formula	symmetry	theory	result
orthorhombic V2O3F	Imma, orthorhombic	r²SCAN+U	average volume per atom 10.5 A^3/atom
monoclinic GePN3	P2_1, monoclinic	r²SCAN	elastic stiffness constant C44 64.9 GPa; elastic stiffness constant C55 70.9 GPa; elastic stiffness constant C66 130 GPa; elastic stiffness constant C15 7.6 GPa; elastic stiffness constant C25 -4.2 GPa; elastic stiffness constant C35 -4.8 GPa
rosiaite-type SrSb2O6	-	r²SCAN	phonon cutoff frequency 693 1/cm; highest Γ-point LO phonon wavenumber 693 1/cm; average phonon wavenumber 377 1/cm; Debye temperature from the mean phonon frequency 724 K; largest frequency gap in the phonon band structure 97 1/cm; zero-point energy 70.2 meV atom⁻¹
Ba4PtTi2O10	Cmce	r²SCAN	constant-volume specific heat (Cv, 298 K) 0.344 J g⁻¹ K⁻¹